First-principles data

V2MoO8 (C2/m)
functional: r2SCAN shifted to the HSE06 gap
n∞: 2.68
electronic part of the relative permittivity (εel): 7.18
index of refraction n for 589 nm light: 3.04
double refraction at long wavelengths: 0.121
optical birefringence at 589 nm: 0.248
lowest photon energy with direct absorption coefficient α_dir ≥ 1 μm⁻¹: 1.87 eV

La₂LiRbO₄ (Cmcm)
functional: r2SCAN shifted to the HSE06 gap
n∞: 1.87
electronic part of the relative permittivity (εel): 3.50
index of refraction n for 589 nm light: 1.90
double refraction at long wavelengths: 0.021
optical birefringence at 589 nm: 0.023
νd: 36

HfTe5 (Cm)
functional: r2SCAN+rVV10 shifted to the HSE06 gap
n∞: 4.80
electronic part of the relative permittivity (εel): 23.0
index of refraction n for 589 nm light: 3.53
double refraction at long wavelengths: 2.556
optical birefringence at 589 nm: 0.222
lowest photon energy with direct absorption coefficient α_dir ≥ 1 μm⁻¹: 0.91 eV

LiOH·H₂O (C2/m)
functional: r2SCAN+rVV10 shifted to the HSE06 gap
n∞: 1.49
electronic part of the relative permittivity (εel): 2.21
index of refraction n for 589 nm light: 1.50
double refraction at long wavelengths: 0.059
optical birefringence at 589 nm: 0.062
νd: 77
experiment: refractive index 1.46 (monoclinic, at 589 nm, least principal value, 298 K)

NpRbO₄ (P2₁/c)
functional: r2SCAN shifted to the HSE06 gap
n∞: 1.97
electronic part of the relative permittivity (εel): 3.89
index of refraction n for 589 nm light: 2.04
double refraction at long wavelengths: 0.090
optical birefringence at 589 nm: 0.099
νd: 18

SrAg2GeSe4 (I222)
functional: r2SCAN+rVV10 shifted to the HSE06 gap
n∞: 2.70
electronic part of the relative permittivity (εel): 7.29
index of refraction n for 589 nm light: 3.00
double refraction at long wavelengths: 0.248
optical birefringence at 589 nm: 0.336
lowest photon energy with direct absorption coefficient α_dir ≥ 1 μm⁻¹: 1.96 eV

Hg₃Tl₂S₄ (C2/c)
functional: r2SCAN+rVV10 shifted to the HSE06 gap
n∞: 2.87
electronic part of the relative permittivity (εel): 8.24
index of refraction n for 589 nm light: 3.25
double refraction at long wavelengths: 0.241
optical birefringence at 589 nm: 0.250
lowest photon energy with direct absorption coefficient α_dir ≥ 1 μm⁻¹: 2.46 eV

AmZnBa₂O₆ (Fm3̄m)
functional: r2SCAN shifted to the HSE06 gap
n∞: 2.27
electronic part of the relative permittivity (εel): 5.16
index of refraction n for 589 nm light: 2.41
lowest photon energy with direct absorption coefficient α_dir ≥ 1 μm⁻¹: 2.70 eV
calculated offset of the absorption onset above the band gap: 0.44 eV
lowest photon energy with direct absorption coefficient α_dir ≥ 10 μm⁻¹: 2.86 eV

C₁₄H₁₈Cl₂N₂ (C2)
functional: r2SCAN+rVV10 shifted to the HSE06 gap
n∞: 1.76
electronic part of the relative permittivity (εel): 3.11
index of refraction n for 589 nm light: 1.81
double refraction at long wavelengths: 0.191
optical birefringence at 589 nm: 0.219
νd: 26

MnLa₄Se₇ (Cm)
functional: r2SCAN+rVV10 shifted to the HSE06 gap
n∞: 2.66
electronic part of the relative permittivity (εel): 7.09
index of refraction n for 589 nm light: 2.92
double refraction at long wavelengths: 0.065
optical birefringence at 589 nm: 0.097
lowest photon energy with direct absorption coefficient α_dir ≥ 1 μm⁻¹: 2.21 eV

AgVO₃·H₂O (Pnma)
functional: r2SCAN+rVV10 shifted to the HSE06 gap
n∞: 2.03
electronic part of the relative permittivity (εel): 4.12
index of refraction n for 589 nm light: 2.11
double refraction at long wavelengths: 0.147
optical birefringence at 589 nm: 0.184
νd: 15

C16H14N2O (P-1)
functional: r2SCAN+rVV10 shifted to the HSE06 gap
n∞: 1.79
electronic part of the relative permittivity (εel): 3.20
index of refraction n for 589 nm light: 1.84
double refraction at long wavelengths: 0.202
optical birefringence at 589 nm: 0.228
νd: 19

PaUO4 (I41/amd)
functional: r2SCAN+U shifted to the HSE06 gap
n∞: 4.12
electronic part of the relative permittivity (εel): 17.0
index of refraction n for 589 nm light: 0.62
double refraction at long wavelengths: 0.609
optical birefringence at 589 nm: 0.983
lowest photon energy with direct absorption coefficient α_dir ≥ 1 μm⁻¹: 0.61 eV

BiYRb₂O₄ (P2/m)
functional: r2SCAN shifted to the HSE06 gap+SOC
n∞: 2.09
electronic part of the relative permittivity (εel): 4.38
index of refraction n for 589 nm light: 2.19
double refraction at long wavelengths: 0.151
optical birefringence at 589 nm: 0.167
νd: 14

RhLiRb₂Cl₆ (P3̄m1)
functional: r2SCAN+rVV10 shifted to the HSE06 gap
n∞: 1.83
electronic part of the relative permittivity (εel): 3.35
index of refraction n for 589 nm light: 1.88
double refraction at long wavelengths: 0.003
optical birefringence at 589 nm: 0.002
νd: 24

Rb2RhU3O12 (R-3m)
functional: r2SCAN shifted to the HSE06 gap
n∞: 2.26
electronic part of the relative permittivity (εel): 5.09
index of refraction n for 589 nm light: 2.29
double refraction at long wavelengths: 0.228
optical birefringence at 589 nm: 0.408
lowest photon energy with direct absorption coefficient α_dir ≥ 1 μm⁻¹: 1.58 eV

BiYK₂Te₄ (P2/m)
functional: r2SCAN+rVV10 shifted to the HSE06 gap
n∞: 2.87
electronic part of the relative permittivity (εel): 8.23
index of refraction n for 589 nm light: 3.45
double refraction at long wavelengths: 0.304
optical birefringence at 589 nm: 0.691
lowest photon energy with direct absorption coefficient α_dir ≥ 1 μm⁻¹: 2.29 eV

Tm₃SmLi₄Te₈ (R3̄m)
functional: r2SCAN+rVV10 shifted to the HSE06 gap
n∞: 2.77
electronic part of the relative permittivity (εel): 7.68
index of refraction n for 589 nm light: 3.15
double refraction at long wavelengths: 0.139
optical birefringence at 589 nm: 0.275
lowest photon energy with direct absorption coefficient α_dir ≥ 1 μm⁻¹: 2.78 eV

NpLi₅O₆ (C2/m)
functional: r2SCAN shifted to the HSE06 gap
n∞: 2.05
electronic part of the relative permittivity (εel): 4.21
index of refraction n for 589 nm light: 2.13
double refraction at long wavelengths: 0.026
optical birefringence at 589 nm: 0.030
νd: 17

C₁₄H₁₂N₂O₄ (P1̄)
functional: r2SCAN+rVV10 shifted to the HSE06 gap
n∞: 1.81
electronic part of the relative permittivity (εel): 3.28
index of refraction n for 589 nm light: 1.87
double refraction at long wavelengths: 0.535
optical birefringence at 589 nm: 0.610
νd: 19

TcCeSrN₄ (P2₁/m)
functional: r2SCAN shifted to the HSE06 gap
n∞: 2.52
electronic part of the relative permittivity (εel): 6.37
index of refraction n for 589 nm light: 2.83
double refraction at long wavelengths: 0.214
optical birefringence at 589 nm: 0.695
lowest photon energy with direct absorption coefficient α_dir ≥ 1 μm⁻¹: 1.90 eV

HfLiRbS₃ (Cmcm)
functional: r2SCAN shifted to the HSE06 gap
n∞: 2.33
electronic part of the relative permittivity (εel): 5.43
index of refraction n for 589 nm light: 2.52
double refraction at long wavelengths: 0.238
optical birefringence at 589 nm: 0.375
lowest photon energy with direct absorption coefficient α_dir ≥ 1 μm⁻¹: 2.66 eV

LaZnInS3 (Pnma)
functional: r2SCAN shifted to the HSE06 gap
n∞: 2.71
electronic part of the relative permittivity (εel): 7.35
index of refraction n for 589 nm light: 3.05
double refraction at long wavelengths: 0.085
optical birefringence at 589 nm: 0.264
lowest photon energy with direct absorption coefficient α_dir ≥ 1 μm⁻¹: 2.17 eV

RbIF2 (R-3m)
functional: r2SCAN shifted to the HSE06 gap
n∞: 1.58
electronic part of the relative permittivity (εel): 2.49
index of refraction n for 589 nm light: 1.60
double refraction at long wavelengths: 0.228
optical birefringence at 589 nm: 0.246
νd: 36